DFT results

| crystal | symmetry | system | theory | remark | result |
|---|---|---|---|---|---|
| alpha-alumina | R-3c | Al-site Mo, charge +1, spin 1, about C1 symmetry, nucleus: Al with 6 O at 1.83 to 1.99 Å, 3.54 Å from the atom with the most spin, mean of 2 alike | HSE06 hybrid DFT | the isotropic part lacks core polarization | a<sub>iso</sub>(²⁷Al) 6.08 MHz; ²⁷Al anisotropic hyperfine constant b (A∥ = a + 2b) 0.82 MHz |
| m-hafnium oxide | - | Hf-site Hg, charge -1, spin 1/2, about C1 symmetry, nucleus: Hf with 7 O at 2.01 to 2.32 Å, 4.65 Å from the atom with the most spin | PBEsol on HSE06 geometries | - | Voronoi spin population of the atom 0.004 electrons |
| bromellite (beryllium oxide) | - | O-site Se | HSE06 hybrid DFT | a further charge may be stable; the carriers may be the host's own; a charge may not be stable | highest thermodynamically stable charge state 6 e |
| amorphous 3:2:1 indium-gallium-zinc oxide | - | Zn atom (bonded to 3 O; to 4 O without the defect; 2.54 Å from the defect) at an O vacancy holding one H (charge +1; as H on metal; the missing O was bonded to 1 Ga and 3 Zn; nearest metals Ga at 1.8 Å, Zn at 2.1 Å, Zn at 2.4 Å, Zn at 2.5 Å and In at 3.2 Å) | r2SCAN meta-GGA | not checked against measurements; a learned potential made the glass; without the cell's charged background, about 0.2 eV higher per unit of positive charge; with the core hole its sign may differ | initial-state ΔBE(Zn 1s) vs. the Zn mean in the defect-free film 0.49 eV; Zn 1s binding energy shift without final-state effects, relative to the same atom in the absence of the defect 0.81 eV |
| vacant O site with NH introduced, near the interface of amorphous Al<sub>2</sub>O<sub>3</sub> on amorphous InGaZnO<sub>4</sub> | - | 6.4 Å into the amorphous InGaZnO4 from interface 1 | HSE06 hybrid DFT | one site in one model; the defect moves or rebonds away from this site; a lower structure may be missing; the passivant doesn't stay bonded at the defect; includes a wider rearrangement of the stack; an unsure charge correction; its depth differs with its charge; not checked against measurements | passivation reaction energy, atom exchange with N<sub>2</sub> and H<sub>2</sub> molecules, negative for an exothermic reaction, with the Fermi level at mid-gap of amorphous InGaZnO<sub>4</sub> 0.18 eV; E<sub>pass</sub> for NH<sub>3</sub> passivation with H<sub>2</sub> evolution, negative if exothermic, E<sub>F</sub> = midgap of amorphous InGaZnO<sub>4</sub> 1.29 eV |
| reaction 1/2 [RhCl(PF3)2]2(g) + 1/4 [AlH(CH3)2]2(g) → Rh(s) + 1/2 Al(CH3)Cl2(g) + 2 PF3(g) + 1/2 CH4(g) | - | - | ωB97M-V with measured sublimation enthalpies | this method missed its lab check | enthalpy of reaction at 298 K -0.63 eV |
| tetragonal (P42/nmc) HfO2 with Se on 3.12% of the anion sites | - | stress-free, Hf32O62Se2 cell | r²SCAN+rVV10 | not checked against measurements; the tetragonal cell is distorted, and is tetragonal only on average | shortest edge length of the pseudo-cubic unit cell 5.102 Å; intermediate pseudocubic lattice constant 5.124 Å; longest pseudocubic lattice constant 5.264 Å |
| MgO | Fm-3m | N on O's site next to Na on Mg's site, charge +4, Cs symmetry, local vibrational mode: the 2nd highest of 3 | r2SCAN meta-GGA | its lab check passed, but had no case like this | harmonic frequency 797 cm-1; ν̃_harm (¹⁴N → ¹⁵N at the defect's N) 782 cm-1 |